First-principles data

Task: estimate the GGA-PBE result for AlTaO₄ [Cmc2₁] (on the lattice of ScTaO4).
Answer: mean nearest-neighbour distance 1.862 angstrom

Q: What does RPBE give for CuTiSn [P6₃mc] (remark: doubtful: it includes the strain energy of another functional's geometry)?
A: The ΔEf is -0.16 eV per atom.